a Σ19(116) boundary in molybdenum with oxygen replacing the host atom at the spacious site was studied in LDA (SIESTA, on a learned potential's structure, basis: double-ζ polarised, mesh ang: 28, transmission mesh ang: 130), where its RA equals 0.967 fΩ m².

Within r²SCAN (CP2K, on a learned potential's structure, mesh ang: 28, transmission mesh ang: 130), a Σ = 13 (320) copper grain boundary with O in place of the loosely packed Cu atom and a monovacancy in place of the tightly packed one is found to have a RA of 0.706 fΩ m².

Within LDA (CP2K, on a learned potential's structure, mesh ang: 28, transmission mesh ang: 130), the ruthenium (31-40) grain boundary containing interstitial sulfur (site 1) and interstitial oxygen (site 3) is found to have a RA of 1.000 fΩ m².

Within r²SCAN (our DFT code, on a learned potential's structure), Ru (10-14) GB with O_i (site 1) + C_Ru (loose site) + S_Ru (tight site) is found to have a RA of 0.913 fΩ m².

Within LDA (SIESTA, on a learned potential's structure, single-ζ), a (10-13) grain boundary in ruthenium with oxygen replacing the host atom at the compressed site is found to have a RA of 0.568 fΩ m².

a Σ5(310) grain boundary in Mo with Cl in hole 1 and S in hole 2 was studied in LDA (CP2K, on a learned potential's structure, grid ry: 600, mesh ang: 28, transmission mesh ang: 130), where its RA equals 2.727 fΩ m².

a (11-24) ruthenium grain boundary with the atom at its small-volume site removed was studied in r²SCAN (CP2K, on a learned potential's structure, mesh ang: 28, transmission mesh ang: 130), where its RA equals 0.765 fΩ m².

the W Σ11(332) GB with co-segregated interstitial B (site 2), interstitial N (site 3) and substitutional P (loose site) was studied in r²SCAN (CP2K, on a learned potential's structure, mesh ang: 28, transmission mesh ang: 130), where its RA equals 1.696 fΩ m².

a Σ5(310) grain boundary in Cu, second form was studied in LDA (SIESTA, unrelaxed, basis: double-ζ polarised, mesh ang: 28, transmission mesh ang: 130), where its RA equals 0.207 fΩ m².

Within LDA (SIESTA, on a learned potential's structure, basis: double-ζ polarised, mesh ang: 30, reach ang: 12, transmission mesh ang: 130), Mo Σ13(320) GB + C_Mo (open site) is found to have a RA of 0.785 fΩ m².

a Σ13(320) grain boundary in copper with interstitial carbon at site 1, interstitial oxygen at site 3 and another carbon atom replacing the host atom at the roomy site was studied in r²SCAN (our DFT code, on a learned potential's structure), where its RA equals 1.712 fΩ m².

Within LDA (CP2K, unrelaxed, basis: double-ζ polarised, transmission mesh ang: 130), a Σ3(112) grain boundary in Ir with P in hole 1 is found to have a RA of 0.631 fΩ m².